Crystal  Space group  Case  Theory  Remark  Result
the reaction CH3CH(CH3)OH* → CH3C(CH3)OH* + H* on Ru(0001) precovered with 1.9 (Cp) per nm²  -  1.59 nm² cell  optB88-vdW//rev-vdW-DF2  the same calculation in rev-vdW-DF2 missed its lab check on clean surfaces' barriers; any barrier to entering the layer is left out  TS energy vs. gas-phase reactant 0.26 eV
Mg interstitial in a-TaB$_2$  -  relaxation started from the biggest holes in the network, averaged over sites  DFT (r2SCAN)  a learned potential made the glass  atoms-in-molecules (AIM) charge on Mg in its relaxed site 1.62 e; QTAIM atomic volume of Mg at the equilibrium position 4.5 Å³; magnetic moment of Mg at rest 0 μB; nearest-neighbor distance of Mg in the relaxed structure 2.17 Å
gaseous [MgF2]2  -  name: magnesium difluoride dimer  binary-encounter-Bethe (BEB) theory on G0W0 levels//ωB97X-D3(BJ)  not checked against measurements  Maxwellian-averaged ionization rate coefficient at an electron temperature of 2 eV 4.2e-17 m³/s; Maxwellian-averaged ionization rate coefficient at an electron temperature of 3 eV 6e-16 m³/s; Maxwellian-averaged ionization rate coefficient at an electron temperature of 5 eV 6e-15 m³/s; Maxwellian-averaged ionization rate coefficient at an electron temperature of 10 eV 4.2e-14 m³/s
AlBr adsorbed on Al-terminated D023-ZrAl3(110)  -  -  r2SCAN+rVV10//rev-vdW-DF2  the same calculation in rev-vdW-DF2 missed its lab check on binding energies; some starts fell apart, so it may be short-lived  harmonic free energy of adsorption at 10 Pa and 200 °C -1.19 eV; harmonic free energy of adsorption at 10 Pa and 300 °C -0.95 eV; harmonic free energy of adsorption at 10 Pa and 400 °C -0.72 eV
aluminum nitride (AlN)  -  scandium–calcium complex (Sc$_{Al}$–Ca$_{Al}$), charge +1, spin 1, about Cs symmetry, nucleus: Sc with 4 N at 2.02 to 2.08 Å, part of the defect, 4.7 Å from the atom with the most spin  hybrid DFT (HSE06)  transition-metal guests' couplings missed their lab check  ⁴⁵Sc hyperfine tensor eigenvalue closest to zero 0.08 MHz; scandium-45 principal hyperfine parameter of second-largest magnitude -0.15 MHz; largest-magnitude principal ⁴⁵Sc HFCC -0.34 MHz; core-polarisation contribution to A$_{iso}$(⁴⁵Sc) -0.01 MHz
NbSi2  P6222  free-standing 1.76 nm thick (0001) film, 8 atomic layers, 300 K, current along [11-20]  PBEsol on rescaled r2SCAN geometries  not checked against measurements  ballistic conductance per unit width at E − E$_F$ = -0.2 eV 9.21 G₀/nm; ballistic conductance per unit width at E − E$_F$ = -0.1 eV 9.24 G₀/nm; ballistic conductance per unit width at E − E$_F$ = +0.1 eV 9.92 G₀/nm; ballistic conductance per unit width at E − E$_F$ = +0.2 eV 9.34 G₀/nm
gas-phase dissociative ionization e⁻ + VH(NHMe)3 → VH(NHMe)2 + NHMe⁺ (rearranged) + 2 e⁻  -  -  B2GP-PLYP-D3(BJ)//ωB97X-D3(BJ)  not checked against measurements  0 K thermochemical threshold energy 9.32 eV
non-crystalline In-Zn oxide of metal composition In:Zn = 1:3  -  In atom (bonded to 6 O at 2.13 to 2.36 Å), quenched sample no. 7, free of defects  DFT (r2SCAN)  such values missed their lab check, which had only other elements; a learned potential made the glass  C_Q (e²qQ/h) of ¹¹⁵In -104 MHz; quadrupolar asymmetry parameter η$_Q$ 0.43